First-principles data

Compound	Space group	Case	Method	Remark	Result
clean (100) face of silicon with p(2×2)-ordered buckled dimers	-	band of the Mo-O stretch of O bonded to Mo (one mode per cell) at the reacting site after the step MoO2Cl2 → MoO2Cl* + Cl*, 1.2 nm² per periodic cell	PBEsol	the product may have lower forms	mean length of the bonds involved in the stretch 1.670 angstrom
low-density a-InGaZnO4 (ρ = 5.24 g/cm³)	-	In atom (bonded to 5 O at 2.07 to 2.24 Å), no defects, quench #6	r2SCAN with semicore states	such values missed their lab check, which had only other elements; a learned potential made the glass	¹¹⁵In nuclear quadrupole coupling constant (C_Q) 81 MHz
B-tantalum pentoxide	C2/c, No. 15	tungsten at an interstitial site (W_i)	r2SCAN	the spin is unsure; a lower state may be missing	local magnetic moment on the W atom in charge state +1, within its PAW sphere 0.66 Bohr magnetons
Ge_Ni substitutional defect 0.7 Å beneath the Ni-terminated (100) surface of δ-Ni2Si	-	off-site relaxation of Ge, indices for a cell with b < a < c	rev-vdW-DF2	-	z(Ge) − z(top atoms of clean surface) 0.36 angstrom; Ge offset from the lattice site 1.04 angstrom; distance from the germanium atom to its nearest nickel neighbor 2.46 angstrom; distance from the germanium atom to its nearest silicon neighbor 2.48 angstrom; Ge Bader charge 0.07 e; maximum host-atom displacement Δr_max 0.22 angstrom
amorphous mixed oxide of indium, gallium and zinc in the atomic proportions 5:1:3	-	Zn atom (bonded to 4 O at 1.86 to 2.23 Å), no defects, quench #4	r2SCAN	such values missed their lab check; a learned potential made the glass	⁶⁷Zn quadrupolar coupling constant C_Q 37.8 MHz; EFG asymmetry parameter η 0.16
solid C2H4Cl6Si2 (SMILES Cl[Si](Cl)(Cl)CC[Si](Cl)(Cl)Cl)	-	crystal of discrete molecules packed in P21/c, 2 f.u. in the primitive cell	rev-vdW-DF2	this method missed its lab check on differences between like compounds; this functional's sublimation energies depend on the pseudopotentials	static-lattice sublimation energy 89.4 kJ mol⁻¹; enthalpy change on sublimation at 298 K 84.9 kJ mol⁻¹; intermolecular cohesive energy (molecules fixed in their crystal conformation) 90.4 kJ mol⁻¹; intramolecular energy change on going from the crystal conformation to the relaxed gas-phase conformation -1.0 kJ mol⁻¹
interstitial H in amorphous In-Ga oxide (In:Ga = 1:1)	-	180-atom sample no. 4, Fermi level at the conduction band minimum, against ½H2	HSE06	a learned potential made the glass; not checked against measurements; includes a lasting rearrangement of the glass	most-stable-site formation energy (charge -1, OH plus two adjacent trapped electrons) -0.61 eV
Cl in place of one Si atom 0.5 Å below the Si-terminated tetragonal WSi2(112) surface	-	Cl relaxes off the site	rev-vdW-DF2	a whole plane shifted sideways, so it may depend on the slab's size; metastable, as the impurity lies lower away from the site	z(Cl) − z(top atoms of clean surface) 0.85 angstrom; Cl offset from the lattice site 1.83 angstrom; distance from the chlorine atom to its nearest silicon neighbor 2.25 angstrom; distance from the chlorine atom to its nearest tungsten neighbor 2.57 angstrom; Cl Bader charge -0.67 e; maximum host-atom displacement Δr_max 0.48 angstrom
cubic diamond (carbon)	-	substitutional mercury (Hg_C), ground-state structure at each charge state q	HSE06	the spin is unsure	transition level ε(-/0) measured from the VBM 2.76 eV; pressure derivative of the (0/-1) level position above the valence-band maximum 3 meV/GPa; shift per unit pressure of the (0/-1) trap depth measured from the conduction band edge, EC − ET 2 meV/GPa
thermal ALD of Mo on Mo(321) from MoCl5, then HCOOH	-	doses: 10 Pa for 2 s then 100 Pa for 10 s, with 5 s purges	a mean-field microkinetic model on RPBE//rev-vdW-DF2 (worse than guessing on published processes)	this model missed its lab check; every site acts as a step edge in the model; no growth of Mo, with solid MoCl2 favoured; that may be false, as this functional puts deposition too far uphill	net growth per cycle of molybdenum at a deposition temperature of 100 °C 0.00 atoms/nm²; net growth per cycle of molybdenum at a deposition temperature of 200 °C 0.00 atoms/nm²
aqueous C7H6O3	-	singlet, protonated at carboxyl O and phenolic O; ligand, in any protonation state: salicylate	B3LYP-D4/C-PCM with no outer waters	-	distance from the most positive H to its bonded O atom 0.976 angstrom; zero-point vibrational energy (ZPVE) 313.2 kJ mol⁻¹
titanium nitride (TiN)	Fm-3m, No. 225	random substitution of nitrogen by chlorine, 12.0 defects per 100 lattice sites, i.e. 24% of the N sublattice	r2SCAN on PBEsol geometries	-	estimated relative weight of Ti states in the Fermi-level PDOS 93 %; estimated relative weight of N states in the Fermi-level PDOS 6 %; estimated relative weight of Cl states in the Fermi-level PDOS 1 %
H_i near the o-Hf0.5Zr0.5O2(100)/a-SiO2 interface	-	d = 2.8 Å from interface 2 into a-SiO2, bonding: 1 O (q = +1), 1 Si + 1 Zr (q = -1)	HSE06	one site in one model; a metastable level; its depth differs with its charge; this method missed its lab check; includes rebonding	vertical level above valence band of orthorhombic Hf0.5Zr0.5O2 (charge -1 to 0) 0.08 eV; E_rel (q: -1 → 0, after the vertical transition) 2.26 eV; ΔQ = (Σ mi ΔR_i²)^½ between charge states 0 and -1 5.0 amu^½ Å
surface step NH3* + I* → NH2* + HI* on the Ni/Si-terminated (111) face of NiSi	-	-	harmonic transition-state theory on optB88-vdW//rev-vdW-DF2	the same calculation in rev-vdW-DF2 missed its lab check on barriers	common logarithm of the rate constant of the forward reaction in s⁻¹ per site, at 200 °C and unit coverages 0.8; common logarithm of the rate constant of the forward reaction in s⁻¹ per site, at 300 °C and unit coverages 3.2; common logarithm of the rate constant of the forward reaction in s⁻¹ per site, at 400 °C and unit coverages 4.9; 300 °C reverse rate constant per site at unit coverages, log10(k/s⁻¹) 12.3
bare CoSi2(111), ending in a Si-Co-Si trilayer	-	surface Si atom (bonded to 3 Co and 2 Si, and to O of the adsorbate; level with the adsorbate-free surface's top heavy atom) beside intact adsorbed CO2, coverage 0.91 per nm²	r2SCAN on r2SCAN+rVV10 geometries	-	Q_Bader of Si (ground state) 1.12 e; final-state Bader charge of Si, including the core-hole charge 0.30 e
Wulff shape of rutile (P42/mnm) SnO2	-	bare, built from the faces (001), (100), (101), (110)	r2SCAN+rVV10	not checked against measurements	area share of the (110) faces 38 %; area share of the (100) faces 20 %; area share of the (101) faces 42 %; area share of the (001) faces 0.0 %
amorphous mixed oxide of indium, gallium and zinc in the atomic proportions 3:1:2	-	metal with a share of the trapped electrons at an O vacancy (charge 0)	r2SCAN	such values missed their lab check, which had only other elements; a learned potential made the glass; some sites may ionize in a larger cell; some sites include a lasting rearrangement of the glass	average magnitude of C_Q = e²qQ/h for ¹¹⁵In over the 7 sites with In–O coordination number 5 150 MHz
amorphous In-Ga-Zn oxide (In:Ga:Zn = 5:1:6)	-	O atom (bonded to 2 In and 1 Ga; to 3 In and 1 Ga without the defect; 3.36 Å from the defect) at an O vacancy (charge +2; the missing O was bonded to 2 In and 2 Zn; nearest metals In at 2.2 Å, Zn at 2.2 Å, Zn at 2.2 Å, In at 2.3 Å and Zn at 3.6 Å)	r2SCAN	such values missed their lab check; a learned potential made the glass; includes a lasting rearrangement of the glass	¹⁷O quadrupole coupling constant (C_Q) 2.87 MHz; EFG asymmetry parameter η 0.61
HCOOH adsorbed on Rh(211)	-	-	optB88-vdW//rev-vdW-DF2	the same calculation in rev-vdW-DF2 missed its lab check on binding energies	harmonic-oscillator adsorption free energy at 10 Pa, 200 °C 0.15 eV; harmonic-oscillator adsorption free energy at 10 Pa, 300 °C 0.39 eV; harmonic-oscillator adsorption free energy at 10 Pa, 400 °C 0.63 eV
interstitial H in amorphous In-Zn oxide (In:Zn = 1:2)	-	156-atom sample no. 6, Fermi level at the conduction band minimum, against ½H2	DD-PBE0	a learned potential made the glass; not checked against measurements; includes a lasting rearrangement of the glass	most-stable-site formation energy (charge -1, OH plus two adjacent trapped electrons) 0.45 eV
gas-phase electron-impact dissociative ionization e + Sn(NH2)4 → Sn(NH2)3⁺ + NH2 + 2e	-	-	CCSD(T)//ωB97X-D3(BJ)	not checked against measurements; a structure keeps a stray imaginary mode	thermochemical threshold Eth(0 K) 9.80 eV
arsenic triselenide (As2Se3)	C2/m, No. 12	carbon at an interstitial site (C_i), chemical potentials referenced to the elemental phases	r2SCAN+rVV10 with HSE06 band edges	a lower state may be missing; not checked against measurements	formation energy with the Fermi level at midgap 3.09 eV; lowest-formation-energy charge state at midgap -2 e
cubic BN	-	Zn on B's site, in its lowest form at each charge	DD-r2SCAN	not checked against measurements	minimum principal component of the elastic dipole tensor, charge state +1, Fermi level at the valence band maximum (positive for expansion) 21.2 eV; second-largest principal value of the elastic dipole tensor Pij at q = +1 with the Fermi level at the valence band edge (positive sign for expansion) 21.2 eV; P_max(q = +1, EF = E_VBM), largest eigenvalue of the elastic dipole tensor (positive = expansion) 30.2 eV
methylated amorphous SiO2 (a model of SiOCH), with 2.8 Si-CH3 and 1.4 OH per nm²	-	dicarbonyl(cyclopentadienyl)(ethyl)ruthenium adsorbed, 1.45 nm² cell	r2SCAN+rVV10	not checked against measurements; one patch of a glass that a learned potential made; the slab may have a lower form	non-dissociative adsorption energy (negative if bound) -0.77 eV